crystal; symmetry; method; density of electronic states g(E) within roughly 0.4 eV on either side of the Fermi level [states/eV per atom]
PtRe3S4Te4; R3m; DFT-r2SCAN; 0.393